Relaxed structures from a DFT study of Cl at the coincidence interface of Ru(0001) with N-terminated wurtzite AlN(000-1)

They can include metastable forms and reference structures, such as a clean host or a free molecule. Learned potentials proposed many of the starting structures, and made any amorphous part.

A slab (Al36ClN36Ru84, net moment 5.8 μB), relaxed in r2SCAN with the first 30 atoms held:
157
Lattice="8.1129 4.684 0 -8.1129 4.684 0 0 0 36.14" pbc="T T F"
N 0.907 1.561 13.848
N -1.787 3.129 13.848
N 3.621 3.129 13.848
N -4.502 4.696 13.848
N 0.906 4.696 13.848
N 6.315 4.696 13.848
N -1.798 6.245 13.848
N 3.611 6.245 13.848
N 0.917 7.813 13.848
Al -2.706 1.585 14.47
Al 2.703 1.585 14.47
Al -5.38 3.128 14.47
Al 0.029 3.128 14.47
Al -2.706 4.672 14.47
Al 2.702 4.672 14.47
Al -0.001 6.269 14.47
Al -2.675 7.812 14.47
Al -0.002 9.356 14.47
Ru -3.597 3.128 16.94
Ru 1.811 3.128 16.94
Ru -0.893 7.812 16.94
Ru 0.455 0.797 16.967
Ru -0.9 3.12 16.967
Ru 4.509 3.12 16.967
Ru -4.939 5.469 16.967
Ru -2.249 5.481 16.967
Ru 0.47 5.468 16.967
Ru 3.16 5.481 16.967
Ru 5.879 5.468 16.967
Ru 1.804 7.804 16.967
N 0.009 0.006 6.502
N -2.696 4.69 6.502
N 2.713 4.69 6.502
N -2.696 1.567 6.648
N 2.713 1.567 6.647
N -5.4 3.129 6.647
N 0.009 3.129 6.647
N 5.417 3.129 6.647
N 0.009 6.251 6.647
Al 0.874 1.505 6.974
Al -1.83 3.191 6.974
Al 3.579 3.191 6.974
Al -4.426 4.69 6.974
Al 0.982 4.69 6.974
Al 6.391 4.69 6.974
Al -1.83 6.189 6.974
Al 3.578 6.189 6.974
Al 0.874 7.875 6.974
N 0.917 1.579 8.921
N -1.787 3.117 8.921
N 3.622 3.117 8.921
N -4.513 4.69 8.921
N 0.896 4.69 8.921
N 6.305 4.69 8.921
N -1.787 6.263 8.921
N 3.621 6.263 8.921
N 0.918 7.801 8.921
Al 0.008 0.006 9.43
Al -2.696 4.69 9.43
Al 2.713 4.69 9.43
Al -2.696 1.568 9.467
Al 2.713 1.568 9.467
Al -5.399 3.129 9.467
Al 0.009 3.129 9.467
Al 5.418 3.129 9.467
Al 0.008 6.252 9.467
N 0.008 0.004 11.364
N -2.697 1.569 11.383
N 2.712 1.569 11.383
N -5.398 3.129 11.383
N 0.011 3.129 11.383
N 5.419 3.129 11.383
N -2.696 4.688 11.364
N 2.712 4.688 11.364
N 0.008 6.253 11.383
Al 0.907 1.562 11.928
Al -1.792 3.131 11.928
Al 3.616 3.131 11.928
Al -4.498 4.693 11.928
Al 0.911 4.693 11.928
Al 6.319 4.693 11.928
Al -1.797 6.247 11.928
Al 3.612 6.247 11.928
Al 0.912 7.815 11.928
Ru -0.891 1.567 19.041
Ru 1.835 1.571 19.042
Ru -4.958 3.888 19.043
Ru -2.259 3.928 19.042
Ru 0.453 3.888 19.042
Ru 3.151 3.928 19.042
Ru 5.861 3.887 19.043
Ru -3.596 6.251 19.046
Ru -0.869 6.254 19.042
Ru 1.813 6.251 19.046
Ru 4.539 6.255 19.042
Ru 0.446 8.611 19.042
Ru 0.466 0.794 21.161
Ru -3.597 3.129 21.16
Ru -0.902 3.129 21.16
Ru 1.814 3.129 21.16
Ru 4.506 3.129 21.161
Ru -4.944 5.461 21.161
Ru -2.238 5.479 21.162
Ru 0.463 5.463 21.162
Ru 3.17 5.477 21.162
Ru 5.873 5.463 21.16
Ru -0.891 7.811 21.16
Ru 1.804 7.813 21.162
Ru -0.892 1.566 23.299
Ru 1.813 1.566 23.308
Ru -4.95 3.907 23.305
Ru -2.244 3.91 23.307
Ru 0.458 3.907 23.307
Ru 3.164 3.91 23.305
Ru 5.868 3.908 23.307
Ru -3.596 6.25 23.304
Ru -0.891 6.251 23.306
Ru 1.812 6.25 23.305
Ru 4.519 6.25 23.308
Ru 0.459 8.595 23.307
Ru 0.459 0.785 25.45
Ru -3.595 3.128 25.44
Ru -0.89 3.127 25.45
Ru 1.812 3.128 25.44
Ru 4.522 3.132 25.446
Ru -4.953 5.472 25.446
Ru -2.243 5.465 25.446
Ru 0.458 5.467 25.446
Ru 3.169 5.47 25.446
Ru 5.869 5.471 25.45
Ru -0.892 7.814 25.44
Ru 1.812 7.816 25.446
Ru -0.89 1.568 27.561
Ru 1.818 1.564 27.583
Ru -4.943 3.908 27.578
Ru -2.24 3.914 27.583
Ru 0.462 3.914 27.584
Ru 3.165 3.909 27.578
Ru 5.867 3.909 27.584
Ru 4.517 6.248 27.584
Ru -3.594 6.252 27.578
Ru -0.889 6.255 27.578
Ru 1.815 6.252 27.578
Ru 0.467 8.593 27.583
Ru 0.473 0.782 29.644
Ru -0.891 3.141 29.644
Ru 4.515 3.115 29.621
Ru -3.634 3.153 29.616
Ru 1.856 3.153 29.616
Ru -4.931 5.476 29.621
Ru -2.251 5.481 29.621
Ru 0.475 5.481 29.621
Ru 3.154 5.476 29.621
Ru 5.862 5.464 29.644
Ru -0.889 7.766 29.616
Ru 1.818 7.799 29.621
Cl -0.885 1.571 31.556

A slab (Al36ClN36Ru84, net moment 5.8 μB), relaxed in r2SCAN with the first 30 atoms held:
157
Lattice="8.1129 4.684 0 -8.1129 4.684 0 0 0 36.14" pbc="T T F"
N 0.907 1.561 13.848
N -1.787 3.129 13.848
N 3.621 3.129 13.848
N -4.502 4.696 13.848
N 0.906 4.696 13.848
N 6.315 4.696 13.848
N -1.798 6.245 13.848
N 3.611 6.245 13.848
N 0.917 7.813 13.848
Al -2.706 1.585 14.47
Al 2.703 1.585 14.47
Al -5.38 3.128 14.47
Al 0.029 3.128 14.47
Al -2.706 4.672 14.47
Al 2.702 4.672 14.47
Al -0.001 6.269 14.47
Al -2.675 7.812 14.47
Al -0.002 9.356 14.47
Ru -3.597 3.128 16.94
Ru 1.811 3.128 16.94
Ru -0.893 7.812 16.94
Ru 0.455 0.797 16.967
Ru -0.9 3.12 16.967
Ru 4.509 3.12 16.967
Ru -4.939 5.469 16.967
Ru -2.249 5.481 16.967
Ru 0.47 5.468 16.967
Ru 3.16 5.481 16.967
Ru 5.879 5.468 16.967
Ru 1.804 7.804 16.967
N 0.009 0.006 6.502
N -2.696 4.69 6.502
N 2.713 4.69 6.502
N -2.696 1.568 6.647
N 2.713 1.567 6.647
N -5.4 3.129 6.648
N 0.009 3.129 6.648
N 5.417 3.129 6.648
N 0.009 6.252 6.647
Al 0.874 1.505 6.974
Al -1.83 3.192 6.973
Al 3.579 3.192 6.974
Al -4.426 4.69 6.974
Al 0.983 4.69 6.974
Al 6.391 4.69 6.974
Al -1.831 6.189 6.974
Al 3.578 6.189 6.974
Al 0.874 7.876 6.974
N 0.917 1.579 8.922
N -1.787 3.117 8.921
N 3.622 3.117 8.921
N -4.512 4.69 8.921
N 0.896 4.69 8.921
N 6.305 4.69 8.921
N -1.788 6.263 8.921
N 3.621 6.263 8.921
N 0.918 7.801 8.921
Al 0.009 0.005 9.43
Al -2.696 4.689 9.43
Al 2.713 4.689 9.43
Al -2.696 1.568 9.467
Al 2.713 1.568 9.467
Al -5.399 3.129 9.466
Al 0.009 3.129 9.466
Al 5.418 3.129 9.467
Al 0.008 6.252 9.467
N 0.008 0.004 11.364
N -2.697 1.569 11.383
N 2.712 1.569 11.383
N -5.398 3.129 11.383
N 0.011 3.129 11.383
N 5.419 3.129 11.383
N -2.697 4.688 11.364
N 2.712 4.688 11.364
N 0.008 6.253 11.383
Al 0.907 1.563 11.927
Al -1.792 3.131 11.928
Al 3.617 3.131 11.928
Al -4.498 4.693 11.928
Al 0.911 4.693 11.928
Al 6.319 4.693 11.928
Al -1.797 6.247 11.928
Al 3.612 6.247 11.928
Al 0.912 7.815 11.927
Ru -0.892 1.567 19.046
Ru 1.835 1.572 19.038
Ru -4.956 3.888 19.043
Ru -2.261 3.929 19.043
Ru 0.452 3.889 19.043
Ru 3.149 3.929 19.042
Ru 5.862 3.889 19.043
Ru -3.595 6.251 19.045
Ru -0.869 6.256 19.043
Ru 1.812 6.25 19.046
Ru 4.539 6.256 19.043
Ru 0.444 8.612 19.043
Ru 0.467 0.795 21.161
Ru -3.596 3.129 21.163
Ru -0.903 3.131 21.16
Ru 1.812 3.129 21.163
Ru 4.508 3.131 21.159
Ru -4.946 5.463 21.161
Ru -2.238 5.478 21.162
Ru 0.463 5.464 21.162
Ru 3.17 5.48 21.162
Ru 5.871 5.462 21.162
Ru -0.893 7.813 21.163
Ru 1.802 7.813 21.16
Ru -0.892 1.567 23.307
Ru 1.813 1.569 23.302
Ru -4.95 3.91 23.308
Ru -2.247 3.911 23.306
Ru 0.46 3.908 23.308
Ru 3.161 3.911 23.308
Ru 5.867 3.909 23.306
Ru -3.598 6.251 23.307
Ru -0.892 6.253 23.307
Ru 1.811 6.252 23.305
Ru 4.517 6.253 23.307
Ru 0.458 8.597 23.308
Ru -3.6 3.133 25.447
Ru -0.891 3.129 25.442
Ru 4.516 3.129 25.441
Ru -2.251 5.471 25.447
Ru 0.46 5.469 25.447
Ru 3.161 5.466 25.447
Ru 5.872 5.474 25.446
Ru -0.89 7.818 25.446
Ru 1.813 7.815 25.441
Ru 0.459 0.787 25.452
Ru 1.812 3.129 25.451
Ru -4.951 5.474 25.451
Ru -0.895 1.566 27.585
Ru 1.813 1.569 27.564
Ru -4.943 3.91 27.584
Ru -2.24 3.91 27.579
Ru 0.462 3.915 27.584
Ru 3.164 3.916 27.585
Ru 5.867 3.91 27.579
Ru -3.593 6.25 27.585
Ru -0.891 6.253 27.58
Ru 1.813 6.257 27.578
Ru 4.518 6.253 27.58
Ru 0.456 8.595 27.585
Ru 0.453 0.784 29.645
Ru -3.592 3.116 29.622
Ru 1.813 3.141 29.644
Ru -0.932 3.155 29.618
Ru 4.558 3.154 29.618
Ru -4.938 5.465 29.646
Ru -2.228 5.479 29.623
Ru 0.45 5.483 29.622
Ru 3.178 5.484 29.622
Ru 5.855 5.477 29.623
Ru -0.894 7.799 29.622
Ru 1.813 7.768 29.618
Cl 1.82 1.572 31.558

A slab (Al36ClN36Ru84, net moment 4.8 μB), relaxed in r2SCAN with the first 30 atoms held:
157
Lattice="8.1129 4.684 0 -8.1129 4.684 0 0 0 36.14" pbc="T T F"
N 0.907 1.561 13.848
N -1.787 3.129 13.848
N 3.621 3.129 13.848
N -4.502 4.696 13.848
N 0.906 4.696 13.848
N 6.315 4.696 13.848
N -1.798 6.245 13.848
N 3.611 6.245 13.848
N 0.917 7.813 13.848
Al -2.706 1.585 14.47
Al 2.703 1.585 14.47
Al -5.38 3.128 14.47
Al 0.029 3.128 14.47
Al -2.706 4.672 14.47
Al 2.702 4.672 14.47
Al -0.001 6.269 14.47
Al -2.675 7.812 14.47
Al -0.002 9.356 14.47
Ru -3.597 3.128 16.94
Ru 1.811 3.128 16.94
Ru -0.893 7.812 16.94
Ru 0.455 0.797 16.967
Ru -0.9 3.12 16.967
Ru 4.509 3.12 16.967
Ru -4.939 5.469 16.967
Ru -2.249 5.481 16.967
Ru 0.47 5.468 16.967
Ru 3.16 5.481 16.967
Ru 5.879 5.468 16.967
Ru 1.804 7.804 16.967
Cl 2.713 1.567 4.694
N 0.007 0.006 6.519
N 2.713 1.567 6.483
N -2.695 4.688 6.519
N 2.714 4.692 6.519
N -5.402 3.132 6.646
N 0.013 3.129 6.645
N 0.009 6.251 6.646
N -2.697 7.809 6.645
N -2.696 1.567 6.652
Al 0.867 1.506 6.978
Al -1.827 3.189 6.98
Al 3.583 3.197 6.978
Al -4.424 4.683 6.978
Al 0.981 4.693 6.975
Al 6.387 4.688 6.98
Al -1.827 6.189 6.975
Al 3.578 6.193 6.98
Al 0.872 7.872 6.975
N 0.93 1.58 8.909
N -1.785 3.114 8.926
N 3.616 3.106 8.909
N -4.519 4.701 8.909
N 0.894 4.69 8.922
N 6.301 4.69 8.926
N -1.787 6.265 8.922
N 3.622 6.266 8.926
N 0.919 7.799 8.922
Al 0.01 0.007 9.423
Al -2.698 4.69 9.423
Al 2.713 4.687 9.423
Al -2.696 1.568 9.471
Al 2.713 1.568 9.488
Al -5.398 3.133 9.467
Al 0.013 3.126 9.467
Al 5.414 3.127 9.467
Al 0.008 6.252 9.468
N 0.008 0.005 11.36
N -2.697 1.569 11.386
N 2.712 1.569 11.391
N -5.397 3.131 11.383
N 0.012 3.127 11.383
N 5.417 3.128 11.383
N -2.698 4.688 11.36
N 2.713 4.687 11.36
N 0.008 6.253 11.384
Al 0.905 1.562 11.932
Al -1.792 3.131 11.926
Al 3.617 3.133 11.932
Al -4.496 4.691 11.932
Al 0.912 4.692 11.927
Al 6.32 4.692 11.926
Al -1.798 6.246 11.927
Al 3.611 6.246 11.926
Al 0.912 7.816 11.927
Ru -0.892 1.567 19.045
Ru 1.834 1.571 19.041
Ru -4.957 3.887 19.042
Ru -2.26 3.927 19.042
Ru 0.451 3.887 19.042
Ru 3.149 3.927 19.042
Ru 5.86 3.887 19.042
Ru -3.597 6.251 19.045
Ru -0.87 6.255 19.041
Ru 1.812 6.251 19.044
Ru 4.539 6.255 19.041
Ru 0.444 8.611 19.042
Ru 0.464 0.793 21.16
Ru -3.598 3.128 21.16
Ru -0.904 3.129 21.159
Ru 1.81 3.128 21.16
Ru 4.505 3.129 21.159
Ru -4.947 5.461 21.159
Ru -2.24 5.477 21.16
Ru 0.462 5.461 21.159
Ru 3.169 5.477 21.16
Ru 5.87 5.461 21.159
Ru -0.894 7.812 21.161
Ru 1.8 7.813 21.159
Ru -0.895 1.565 23.304
Ru 1.811 1.566 23.306
Ru -4.952 3.906 23.305
Ru -2.248 3.909 23.305
Ru 0.456 3.906 23.305
Ru 3.16 3.909 23.305
Ru 5.865 3.906 23.305
Ru -3.599 6.25 23.304
Ru 1.809 6.25 23.304
Ru -0.893 6.25 23.306
Ru 4.515 6.25 23.306
Ru 0.456 8.593 23.305
Ru 0.456 0.784 25.444
Ru -3.6 3.128 25.444
Ru -0.894 3.127 25.444
Ru 1.809 3.128 25.444
Ru 4.515 3.127 25.444
Ru -4.952 5.47 25.444
Ru -2.248 5.468 25.444
Ru 0.457 5.47 25.444
Ru 3.161 5.468 25.444
Ru 5.865 5.47 25.444
Ru -0.895 7.811 25.444
Ru 1.811 7.811 25.444
Ru -0.893 1.567 27.577
Ru 1.812 1.567 27.577
Ru -4.949 3.909 27.577
Ru -2.245 3.909 27.577
Ru 0.459 3.909 27.577
Ru 3.163 3.909 27.577
Ru 5.868 3.909 27.577
Ru -3.598 6.251 27.577
Ru -0.893 6.251 27.577
Ru 1.811 6.251 27.577
Ru 4.516 6.251 27.577
Ru 0.459 8.593 27.577
Ru 0.46 0.787 29.622
Ru -3.597 3.129 29.622
Ru -0.893 3.129 29.622
Ru 1.811 3.128 29.622
Ru 4.515 3.129 29.622
Ru -4.949 5.47 29.622
Ru -2.244 5.471 29.622
Ru 0.46 5.47 29.622
Ru 3.164 5.471 29.622
Ru 5.868 5.47 29.622
Ru -0.893 7.812 29.622
Ru 1.811 7.813 29.622

A slab (Al36ClN36Ru83, net moment 5.8 μB), relaxed in r2SCAN with the first 30 atoms held:
156
Lattice="8.1129 4.684 0 -8.1129 4.684 0 0 0 36.14" pbc="T T F"
N 0.907 1.561 13.848
N -1.787 3.129 13.848
N 3.621 3.129 13.848
N -4.502 4.696 13.848
N 0.906 4.696 13.848
N 6.315 4.696 13.848
N -1.798 6.245 13.848
N 3.611 6.245 13.848
N 0.917 7.813 13.848
Al -2.706 1.585 14.47
Al 2.703 1.585 14.47
Al -5.38 3.128 14.47
Al 0.029 3.128 14.47
Al -2.706 4.672 14.47
Al 2.702 4.672 14.47
Al -0.001 6.269 14.47
Al -2.675 7.812 14.47
Al -0.002 9.356 14.47
Ru -3.597 3.128 16.94
Ru 1.811 3.128 16.94
Ru -0.893 7.812 16.94
Ru 0.455 0.797 16.967
Ru -0.9 3.12 16.967
Ru 4.509 3.12 16.967
Ru -4.939 5.469 16.967
Ru -2.249 5.481 16.967
Ru 0.47 5.468 16.967
Ru 3.16 5.481 16.967
Ru 5.879 5.468 16.967
Ru 1.804 7.804 16.967
N 0.009 0.006 6.502
N -2.696 4.689 6.502
N 2.713 4.69 6.502
N -2.696 1.567 6.647
N 2.713 1.567 6.647
N -5.4 3.128 6.647
N 0.009 3.128 6.647
N 5.417 3.128 6.648
N 0.009 6.251 6.647
Al 0.874 1.504 6.974
Al -1.83 3.191 6.974
Al 3.578 3.191 6.974
Al -4.426 4.69 6.974
Al 0.982 4.69 6.974
Al 6.391 4.69 6.974
Al -1.83 6.188 6.974
Al 3.578 6.188 6.974
Al 0.874 7.875 6.974
N 0.917 1.579 8.921
N -1.787 3.116 8.921
N 3.622 3.117 8.921
N -4.512 4.69 8.921
N 0.896 4.69 8.921
N 6.305 4.69 8.921
N -1.788 6.263 8.921
N 3.621 6.263 8.921
N 0.918 7.801 8.921
Al 0.009 0.005 9.43
Al -2.696 4.689 9.43
Al 2.713 4.689 9.43
Al -2.696 1.568 9.467
Al 2.713 1.568 9.467
Al -5.399 3.129 9.467
Al 0.009 3.128 9.467
Al 5.418 3.129 9.467
Al 0.008 6.252 9.467
N 0.008 0.004 11.364
N -2.697 1.569 11.383
N 2.712 1.569 11.383
N -5.398 3.129 11.383
N 0.011 3.129 11.383
N 5.419 3.129 11.383
N -2.697 4.688 11.364
N 2.712 4.688 11.364
N 0.008 6.253 11.383
Al 0.907 1.562 11.928
Al -1.792 3.131 11.928
Al 3.617 3.131 11.928
Al -4.498 4.693 11.928
Al 0.911 4.693 11.928
Al 6.319 4.693 11.928
Al -1.797 6.246 11.928
Al 3.612 6.246 11.928
Al 0.912 7.815 11.928
Ru -0.892 1.567 19.047
Ru 1.835 1.574 19.038
Ru -4.957 3.887 19.044
Ru -2.261 3.928 19.044
Ru 0.453 3.887 19.036
Ru 3.148 3.927 19.038
Ru 5.861 3.888 19.044
Ru -3.597 6.252 19.048
Ru -0.87 6.256 19.044
Ru 1.812 6.251 19.047
Ru 4.54 6.256 19.044
Ru 0.445 8.611 19.044
Ru 0.466 0.794 21.159
Ru -3.597 3.128 21.161
Ru -0.899 3.129 21.158
Ru 1.812 3.128 21.176
Ru 4.506 3.13 21.159
Ru -4.946 5.463 21.159
Ru -2.24 5.48 21.16
Ru 0.464 5.461 21.158
Ru 3.17 5.478 21.158
Ru 5.872 5.463 21.165
Ru -0.891 7.813 21.162
Ru 1.803 7.813 21.164
Ru -0.89 1.567 23.318
Ru 1.814 1.567 23.308
Ru -4.948 3.906 23.304
Ru -2.247 3.908 23.304
Ru 0.456 3.909 23.3
Ru 3.162 3.909 23.307
Ru 5.869 3.907 23.304
Ru 1.812 6.248 23.319
Ru -3.599 6.252 23.318
Ru -0.89 6.252 23.305
Ru 4.519 6.253 23.306
Ru 0.457 8.592 23.305
Ru 0.471 0.787 25.443
Ru -3.592 3.128 25.442
Ru -0.885 3.132 25.446
Ru 4.507 3.135 25.443
Ru -4.96 5.476 25.441
Ru -2.244 5.468 25.439
Ru 0.459 5.464 25.446
Ru 3.168 5.458 25.444
Ru -0.89 7.809 25.441
Ru 1.812 3.128 25.454
Ru 5.876 5.474 25.454
Ru 1.815 7.805 25.454
Ru -0.878 1.578 27.582
Ru 1.818 1.611 27.589
Ru -4.943 3.899 27.57
Ru -2.251 3.905 27.573
Ru 0.481 3.9 27.559
Ru 3.129 3.886 27.59
Ru 5.884 3.913 27.57
Ru 1.812 6.238 27.581
Ru -3.602 6.257 27.569
Ru -0.89 6.263 27.573
Ru 4.531 6.256 27.573
Ru 0.466 8.582 27.573
Ru 0.469 0.73 29.603
Ru -3.588 3.132 29.611
Ru -0.941 3.096 29.65
Ru 4.561 3.15 29.597
Ru -4.944 5.426 29.598
Ru -2.287 5.498 29.608
Ru 0.466 5.528 29.649
Ru 3.221 5.496 29.603
Ru 5.885 5.471 29.619
Ru -0.889 7.806 29.611
Ru 1.822 7.8 29.618
Cl 0.367 3.964 31.444

A slab (Al36ClN36Ru84, net moment 4.8 μB), relaxed in r2SCAN with the first 30 atoms held:
157
Lattice="8.1129 4.684 0 -8.1129 4.684 0 0 0 36.14" pbc="T T F"
N 0.907 1.561 13.848
N -1.787 3.129 13.848
N 3.621 3.129 13.848
N -4.502 4.696 13.848
N 0.906 4.696 13.848
N 6.315 4.696 13.848
N -1.798 6.245 13.848
N 3.611 6.245 13.848
N 0.917 7.813 13.848
Al -2.706 1.585 14.47
Al 2.703 1.585 14.47
Al -5.38 3.128 14.47
Al 0.029 3.128 14.47
Al -2.706 4.672 14.47
Al 2.702 4.672 14.47
Al -0.001 6.269 14.47
Al -2.675 7.812 14.47
Al -0.002 9.356 14.47
Ru -3.597 3.128 16.94
Ru 1.811 3.128 16.94
Ru -0.893 7.812 16.94
Ru 0.455 0.797 16.967
Ru -0.9 3.12 16.967
Ru 4.509 3.12 16.967
Ru -4.939 5.469 16.967
Ru -2.249 5.481 16.967
Ru 0.47 5.468 16.967
Ru 3.16 5.481 16.967
Ru 5.879 5.468 16.967
Ru 1.804 7.804 16.967
Cl 2.713 4.693 4.692
N -2.695 1.571 6.517
N 2.714 1.568 6.517
N 2.713 4.692 6.482
N 0.007 6.253 6.517
N 0.009 0.008 6.644
N -5.403 3.127 6.645
N 0.013 3.13 6.645
N 5.416 3.134 6.645
N -2.696 4.692 6.65
Al 0.981 1.566 6.974
Al -1.827 3.07 6.979
Al 3.583 3.062 6.976
Al -4.535 4.751 6.979
Al 0.867 4.753 6.976
Al 6.286 4.755 6.974
Al -1.725 6.255 6.979
Al 3.689 6.26 6.976
Al 0.872 7.754 6.974
N 0.894 1.569 8.922
N -1.785 3.145 8.925
N 3.616 3.153 8.907
N -4.49 4.677 8.925
N 0.93 4.679 8.907
N 6.326 4.678 8.922
N 3.594 6.242 8.907
N -1.811 6.253 8.925
N 0.919 7.827 8.922
Al -2.698 1.569 9.422
Al 2.713 1.571 9.422
Al 0.01 6.252 9.422
Al 0.008 0.007 9.468
Al -5.398 3.126 9.466
Al 0.013 3.133 9.466
Al 5.414 3.131 9.466
Al -2.696 4.691 9.47
Al 2.713 4.691 9.487
N 0.008 0.005 11.384
N -2.698 1.57 11.36
N 2.713 1.571 11.36
N -5.397 3.127 11.382
N 0.012 3.131 11.382
N 5.417 3.13 11.382
N -2.697 4.689 11.385
N 2.712 4.689 11.39
N 0.008 6.253 11.36
Al 0.912 1.566 11.927
Al -1.792 3.127 11.926
Al 3.617 3.125 11.931
Al -4.502 4.696 11.926
Al 0.905 4.697 11.931
Al 6.315 4.696 11.926
Al -1.793 6.25 11.926
Al 3.617 6.251 11.931
Al 0.912 7.81 11.926
Ru -0.892 1.567 19.046
Ru 1.835 1.571 19.042
Ru -4.957 3.888 19.043
Ru -2.259 3.928 19.042
Ru 0.452 3.888 19.043
Ru 3.149 3.928 19.042
Ru 5.861 3.888 19.043
Ru -3.596 6.251 19.045
Ru -0.87 6.255 19.042
Ru 1.812 6.251 19.045
Ru 4.539 6.255 19.042
Ru 0.445 8.612 19.042
Ru 0.465 0.794 21.161
Ru -3.597 3.128 21.162
Ru -0.903 3.129 21.161
Ru 1.812 3.128 21.162
Ru 4.506 3.129 21.161
Ru -4.946 5.462 21.161
Ru -2.239 5.478 21.161
Ru 0.462 5.462 21.161
Ru 3.17 5.478 21.161
Ru 5.871 5.462 21.161
Ru -0.893 7.812 21.162
Ru 1.802 7.813 21.161
Ru -0.893 1.566 23.307
Ru 1.813 1.567 23.308
Ru -4.951 3.907 23.307
Ru -2.247 3.91 23.308
Ru 0.458 3.907 23.307
Ru 3.162 3.91 23.308
Ru 5.867 3.907 23.307
Ru -3.598 6.25 23.307
Ru -0.892 6.251 23.308
Ru 1.811 6.25 23.307
Ru 4.517 6.251 23.308
Ru 0.458 8.594 23.308
Ru 0.459 0.785 25.447
Ru -3.597 3.129 25.447
Ru -0.891 3.128 25.447
Ru 1.811 3.128 25.447
Ru 4.517 3.128 25.447
Ru -4.95 5.471 25.447
Ru -2.246 5.469 25.447
Ru 0.459 5.471 25.447
Ru 3.163 5.469 25.447
Ru 5.867 5.471 25.447
Ru -0.893 7.813 25.447
Ru 1.813 7.812 25.447
Ru -0.891 1.569 27.58
Ru 1.814 1.568 27.581
Ru -4.947 3.91 27.581
Ru -2.243 3.911 27.581
Ru 0.462 3.91 27.581
Ru 3.166 3.911 27.581
Ru 5.871 3.91 27.581
Ru -3.595 6.253 27.58
Ru -0.89 6.252 27.581
Ru 1.814 6.253 27.58
Ru 4.518 6.252 27.581
Ru 0.462 8.595 27.581
Ru 0.463 0.788 29.626
Ru -3.595 3.13 29.626
Ru -0.891 3.13 29.626
Ru 1.814 3.13 29.626
Ru 4.518 3.13 29.626
Ru -4.946 5.471 29.626
Ru -2.241 5.472 29.626
Ru 0.462 5.471 29.626
Ru 3.167 5.472 29.626
Ru 5.871 5.471 29.626
Ru -0.89 7.814 29.626
Ru 1.814 7.814 29.626
